{"compound": "SnGe15", "space_group": "P3m1", "system": "neutral Ge vacancy (site 1 of 15), 48-atom cell", "method": "GFN1-xTB (tight binding)", "theoretical gap between filled and empty levels [eV]": 0.000}
{"compound": "As5In6P", "space_group": "P3m1", "system": "neutral In monovacancy (V_In) (site 1 of 6), 36-atom supercell", "method": "PBE0", "remark": "doubtful: the step to a band edge, which was taken from another method's bands, may not hold here", "theoretical gap between filled and empty levels [eV]": 0.000}